Si0.5Ge0.5(100)-2×1 with 1 ML of Cl (one on every dimer atom), O atom (in C4H10AlO; bonded to C and Al) of reacted AlMe2(OiPr) (split into C4H10AlClO (with Cl from the slab, with no bond to the surface) and CH3 (on Ge)), coverage = 0.82/nm2 by HSE06 ΔSCF on r²SCAN+rVV10 geometries (remark: not checked against measurements; one random arrangement of the alloy; other products may be lower) => core-level O 1s binding-energy shift (relative to O bonded to C and Al in gaseous AlMe2(OiPr)) -0.46 eV
Ru(CH2CHCHCH2)(PhEt) adsorbed on Ru(10-15) precovered with 5.9 CO per nm², 1.69 nm² cell, PhEt: ethylbenzene by RPBE//rev-vdW-DF2 (remark: the same calculation in rev-vdW-DF2 missed its lab check on clean surfaces; an adsorbed state may be short-lived) => adsorption energy (negative if bound) 0.07 eV, change in adsorption energy from the clean surface (positive if weaker) 1.82 eV
gaseous 1,4-C6H4F2, name: 1,4-difluorobenzene by binary-encounter-Bethe (BEB) theory on G0W0 levels//ωB97X-D3(BJ) (remark: not checked against measurements) => total electron-impact ionization cross section at 10 eV 0.0833 Å², total electron-impact ionization cross section at 12 eV 0.603 Å², total electron-impact ionization cross section at 15 eV 1.60 Å², total electron-impact ionization cross section at 20 eV 4.16 Å², total electron-impact ionization cross section at 30 eV 8.69 Å², total electron-impact ionization cross section at 50 eV 13.0 Å²
amorphous In-Zn oxide (In:Zn = 2:1), O atom (bonded to 2 In and 1 Zn at 1.94 to 2.09 Å), defect-free, quenched sample 5 by LAK on r²SCAN geometries (remark: such values missed their lab check; a learned potential made the glass; the sign means little, as η is near 1) => quadrupole coupling C_Q of ¹⁷O -4.06 MHz
nitrogen-doped γ-InSe, R3m, with N substituting for 3.12% of the Se atoms (5.3×10²⁰ /cm³), bulk layered structure, periodic neutral dopants, site beside 3 In in the upper half of the layer (along z), host r2SCAN+rVV10 lattice, Wyckoff site symmetry 3m, SOC off by TASK on r²SCAN+rVV10 geometries (remark: not checked against measurements; another form is close in energy, and other methods may prefer it; its carriers are neither clearly free nor bound) => shift of the conduction band edge on doping (aligned at the host's cores) -0.061 eV, spectral weight kept by the conduction band edge 96 %, share of the conduction band edge on N 1.7 %, spin splitting of the conduction band edge (minority minus majority) 0.020 eV
bismuth at a Σ = 7 (111) twist boundary in an fcc copper bicrystal, solute coverage of one atom per 1.16 nm² by r²SCAN (remark: this method missed its lab check) => segregation energy from a substitutional site in bulk Cu (negative if bound) (most stable site) -0.53 eV
adsorbed CH3O → adsorbed CH3 + adsorbed O on η2-CuAl(001) with Al/Cu termination, lattice axes labelled so that b < c < a by harmonic transition-state theory on optB88-vdW//rev-vdW-DF2 (remark: the same calculation in rev-vdW-DF2 missed its lab check on barriers) => log10 of the forward rate constant in s⁻¹ (200 °C) -0.3, log10 of the forward rate constant in s⁻¹ (300 °C) 2.4, log10 of the forward rate constant in s⁻¹ (400 °C) 4.2, log10 of the backward rate constant in s⁻¹ (300 °C, per site at unit coverages) -7.7
TaN [P-6m2], Na migration by the vacancy mechanism, on Ta's site, paired with a vacancy of Ta, rich limits set by the pure elements or spontaneous vacancies, ignoring other compounds by r²SCAN (remark: this method missed its lab check; a structure wasn't relaxed in its final electronic state; diffusion in real samples may be far faster) => activation energy of diffusion with equilibrium vacancies (Ta-rich) 6.02 eV, activation energy of diffusion with equilibrium vacancies (N-rich) 3.37 eV
H interstitial near the o-HfO2(100)/a-Al2O3 interface, 3.5 Å deep in the amorphous Al2O3 measured from interface #1, number of bonds: 1 to O for charge +1 e, 2 to Al for charge -1 e by HISS (remark: one site in one model; its depth differs with its charge; the same calculation in HSE06 missed its lab check) => effective correlation energy U (charge 0) -3.43 eV
wurtzite AlN [P63mc], yttrium dopant on an aluminum site adjacent to an yttrium dopant on an aluminum site, charge -1, spin 1/2, about Cs symmetry, nucleus: Al with 4 N at 1.85 to 1.90 Å, 3.18 Å from the atom with the most spin, mean of 2 alike by DD-PBE0 on HSE06 geometries (remark: rough, as it's sensitive to the k-mesh; the isotropic part lacks core polarization) => isotropic ²⁷Al hyperfine coupling a 20.7 MHz, axial ²⁷Al hyperfine coupling b (A∥ = a + 2b) 0.68 MHz
hydroxylated α-cristobalite SiO2(101) (single silanols, 4.9 OH/nm²), reaction Mg-O-H* + Ti(OMe)4 → Mg-O-Ti(OMe)3* + MeOH (next cycle's ligand exchange; following O-H* + MgCp2 → O-Mg(C5H5)* + CpH and then O-Mg(C5H5)* + H2O → O-Mg(OH)* + CpH; the grafted Mg is bonded to two O and one OH of the surface), cell area 1.63 nm² by r²SCAN+rVV10 (remark: not checked against measurements; the starting surface has a lower form) => adsorption energy before reaction (negative if bound) -2.14 eV, reaction energy (from the separated reactants to the separated products) -0.85 eV, reaction energy (from the separated reactants to the adsorbed products, before desorption) -1.77 eV, desorption energy of the gaseous product 0.92 eV
Pb2ZrTiO6 [R3m], rhenium dopant on a zirconium site by HSE => distance from the Re atom to its nearest neighbour, O (charge 0) 1.98 Å, displacement of the Re atom from the lattice site (charge 0) 0.18 Å, distance from the Re atom to its nearest neighbour, O (charge -1) 1.98 Å, displacement of the Re atom from the lattice site (charge -1) 0.16 Å, distance from the Re atom to its nearest neighbour, O (charge -2) 2.01 Å, displacement of the Re atom from the lattice site (charge -2) 0.13 Å
a-In–Ga–Zn–O with cation ratio In:Ga:Zn = 10:1:1, O atom (bonded to 4 In; 3.37 Å from the defect) (the lower in coupling of 2 such) at an O vacancy (charge +2; the missing O was bonded to 2 In and 1 Zn; nearest metals In at 2.4 Å, Zn at 2.5 Å, In at 2.6 Å, In at 3.3 Å and In at 3.6 Å) by HSE06 on r²SCAN geometries (remark: such values missed their lab check; a learned potential made the glass; the structure isn't a minimum in HSE06; includes a lasting rearrangement of the glass; the sign means little, as η is near 1) => quadrupole coupling C_Q of ¹⁷O 1.83 MHz
the reaction CCHCHCHC* → CCHCHCC* + H* on Al/Co-terminated CoAl(110) precovered with 13.2 Al per nm², 0.91 nm² cell by optB88-vdW//rev-vdW-DF2 (remark: the same calculation in rev-vdW-DF2 missed its lab check on clean surfaces' barriers; the surface itself rearranges) => activation barrier from the adsorbed reactant 1.38 eV, reverse activation barrier from the separately adsorbed products 1.07 eV, energy of the transition state less that on the clean surface, both relative to the gas 0.43 eV
OsAl [Pm-3m], rearranged defect that replaces one Al with N by LAK + defect scattering theory (remark: not checked against measurements; may depend on the cell's size; spin-orbit coupling would change it; probably only metastable against splitting into two defects) => residual resistivity in the dilute limit 17.0 μΩ cm per at.%
aqueous-phase Si–O bond scission via O-attack of NH2OH on the SiO2 model cluster Si(OSiH3)F2-OSiH3, 1 M etchant, 3 more waters treated explicitly, associative channel by PBE0-D3(BJ)/SMD//B3LYP-D4 (remark: this method missed its lab check) => Gibbs energy barrier at 25 °C (largest rise from the reactants or any minimum reached first) 51.9 kJ/mol
rhombohedral perovskite LaAlO3, nitrogen dopant on an oxygen site, total magnetic moment 0 μB for q = +3 and 1 μB for q = +2, metastable configuration at q = +3 by HISS (remark: a lower electronic state was found; one charge is never the lowest (negative U); from an extrapolated curve; such values missed their lab check) => relaxation energy (charge +2, from the geometry of charge +3) 5.94 eV
Cd-substituted wurtzite ZnO (8.33% cation-site substitution), (0001) layer biaxially strained by +1%, one quasi-random Zn44Cd4O48 structure, one polar domain by LDA (remark: not checked against measurements) => elastic constant C11 210 GPa, elastic constant C12 131 GPa, elastic constant C13 117 GPa, elastic constant C33 204 GPa, elastic constant C44 37 GPa
gas-phase reaction SiHClI2 + HI → SiHI3 + HCl by PBE0-D3(BJ)//ωB97X-D3(BJ) (remark: the same calculation in ωB97M-V missed its lab check on activation energies) => activation enthalpy at 298 K (from separated reactants, singlet path) 144.0 kJ/mol
CH2NH2 adsorbed on Al/Ru-terminated RuAl(110) by RPBE//rev-vdW-DF2 (remark: the same calculation in rev-vdW-DF2 missed its lab check) => formation energy (against CH4(g), NH3(g) and H2(g)) 1.13 eV
YAG (Y3Al5O12) [Ia-3d], Br on O's site by DD-RSH-CAM => distance from the Br atom to its nearest neighbour, O (charge +5) 1.69 Å, displacement of the Br atom from the lattice site (charge +5) 1.14 Å, distance from the Br atom to its nearest neighbour, Al (charge +2) 2.50 Å, displacement of the Br atom from the lattice site (charge +2) 0.58 Å, distance from the Br atom to its nearest neighbour, Al (charge +1) 2.31 Å, displacement of the Br atom from the lattice site (charge +1) 0.33 Å
(110) face of bare tungsten, ordered monolayer of the phosphonic acid C18H39O3P (R-PO(OH)2 → RPO3H* + ½ H2, R = octadecyl) by BEEF-vdW on rev-vdW-DF2 geometries (remark: this kind of calculation missed its lab check) => packing density with the lowest energy per molecule (out of 3.54, 4.04 and 4.72) 3.54 molecules/nm²
N-substituted t-phase ZrO2 (space group P42/nmc), 3.12% of anion sites N, 1.56% of O sites vacant for charge compensation, Zr32O61N2 cell, energetically most favorable orientation of this phase when held to the polar phase's (111) plane at -2% equibiaxial strain by HSE06 on r²SCAN+rVV10 geometries (remark: not checked against measurements) => highest filled level relative to the polar Pca21 film's (aligned at the anions) 0.26 eV, lowest empty level relative to the polar Pca21 film's (aligned at the anions) 0.48 eV
bare Al(111), N atom (bonded to 2 C and Zr; one of 2 alike) of intact adsorbed Zr(NMe2)4, coverage 0.91 per nm² by r²SCAN ΔSCF on r²SCAN+rVV10 geometries (remark: its lab check passed, but had no case like this; the hole is probably overscreened in this small cell; a charge-transfer final state, so the main line may lie higher) => core-level N 1s binding energy (from the Fermi level, calibrated to one measured line) 398.45 eV
amorphous In-Zn-O with In:Zn = 1:1, O atom (bonded to 1 In and 2 Zn at 1.85 to 2.02 Å), defect-free quenched configuration #6 by r²SCAN with semicore states (remark: such values missed their lab check; a learned potential made the glass) => quadrupole coupling C_Q of ¹⁷O 4.89 MHz
O vacancy in the interfacial region of orthorhombic Hf0.5Zr0.5O2(100) on amorphous Al2O3, 1.3 Å into the amorphous Al2O3 from interface 1, at a site bonded to 3 Al, Fermi level at the VBM of orthorhombic Hf0.5Zr0.5O2, against O2 molecules by HSE (remark: one site in one model; not checked against measurements) => formation energy (charge +1) 3.12 eV, formation energy (charge 0) 6.45 eV
nitrogen adatom on CO-precovered iridium (111) (7.8 × 10¹⁴ CO per cm²), supercell area of 1.03 nm² by r²SCAN+rVV10//rev-vdW-DF2 (remark: the same calculation in rev-vdW-DF2 missed its lab check on clean surfaces) => formation energy (against NH3(g) and H2(g)) 0.92 eV, change in adsorption energy from the clean surface (positive if weaker) 0.40 eV
gaseous Mg(SiMe3)2, name: bis(trimethylsilyl)magnesium by G0W0@ωB97X-D3(BJ)//ωB97X-D3(BJ) (remark: not checked against measurements) => binding energy of occupied level 8 (counted from the highest, with levels of like energy grouped) 22.5 eV
zircon-type HfSiO4, platinum dopant on a silicon site by r²SCAN with HSE06 band edges (remark: a further charge may be stable) => highest stable charge 2 e, lowest stable charge -4 e
monoclinic HfO2 [P21/c], yttrium dopant on a hafnium site adjacent to an oxygen monovacancy, O site in a shell of 3 Hf, mean radius 2.08 Å, charge states -1 and -2 with net moments of 0 μB and 1 μB respectively by r²SCAN (remark: the pair isn't bound at some charges; one charge would lose its carrier to a band; the host also self-traps holes; such values missed their lab check) => emission width at 0 K (hole capture at charge -2) 0.47 eV
ZnTe [F-43m], Ge on Zn's site, neutral, 1e20 defects/cm³ by PBEsol (partly with r²SCAN force constants) + T-matrix and Boltzmann transport (remark: the same calculation in r2SCAN missed its lab check; from a small supercell, whose images affect the defect strongly) => mean phonon-defect scattering rate (0.5 THz) 2.0 ns⁻¹, mean phonon-defect scattering rate (1 THz) 150 ns⁻¹, mean phonon-defect scattering rate (1.5 THz) 52 ns⁻¹, mean phonon-defect scattering rate (2 THz) 38 ns⁻¹
a-In–Ga–Zn–O with cation ratio In:Ga:Zn = 1:1:2, Zn atom (neighbours O at 1.86, 1.87 and 1.97 Å; nearest metal Ga at 2.89 Å; 2.34 Å from the defect) at an O vacancy (charge +1; the missing O was bonded to 2 Ga and 1 Zn; nearest metals Ga at 1.9 Å, Zn at 2.3 Å, Ga at 2.4 Å, Zn at 3.1 Å and Ga at 3.5 Å) by HSE06 on r²SCAN geometries (remark: a learned potential made the glass; this form is never the stable one in HSE06) => net s spin on the atom (in its PAW sphere) 0.011 electrons, net p spin on the atom (in its PAW sphere) 0.027 electrons, net d spin on the atom (in its PAW sphere) 0.021 electrons